* orthorhombic V3SnO8 [Immm]: PBEsol (remark: doubtful: the cell and its end members may not have kept one structure) energy of mixing from SnO2 and VO2 in the P42/mnm structure 60.70 meV/atom